## Sr3IrN3 (P63/m)
TM results
electronic density of states near the Fermi level (within about 0.4 eV): 0.635 states/eV per atom

## Ti4NbMo3C4 (R3m), neutral Mo-on-Ti antisite (site 1 of 2), 24-atom cell
OFR2 results
electronic density of states near the Fermi level (within about 0.4 eV): 0.787 states/eV per atom